{"formula": "Si-I", "case": "C-vacancy complex (CSi–VSi)", "xc": "HSE06", "binding energy (positive if they attract) (Fermi level at the valence band's top) [eV]": 0.34, "binding energy (positive if they attract) (Fermi level at mid-gap) [eV]": 0.37, "binding energy (positive if they attract) (between neutral defects) [eV]": 0.37}